Simulation summary

Within DFT-r2SCAN, Y2VIr3 (R-3m) is found to have a ΔE_f of -0.88 eV/atom.
Within DFT-r2SCAN, Ti9S2 (I4_1/amd) is found to have a saturation magnetic polarisation J_s of 0.033 T and a P(E_F) of -6 %.
Cu8Si (I4/mmm) was studied in DFT-r2SCAN, where its imaginary dielectric function ε_2 (interband only) at 0.5 eV equals 91, its imaginary dielectric function ε_2 (interband only) at 0.75 eV equals 65, its imaginary dielectric function ε_2 (interband only) at 1 eV equals 26, its imaginary dielectric function ε_2 (interband only) at 1.25 eV equals 15, its imaginary dielectric function ε_2 (interband only) at 1.5 eV equals 9.9 and its imaginary dielectric function ε_2 (interband only) at 2 eV equals 5.6.
Within DFT-r2SCAN, Mo2RhAgO8 (P-3m1) is found to have a Mo NQCC (absolute value) of 0.648 MHz and a Mo NQR frequency ν_NQR (highest line) of 0.194 MHz.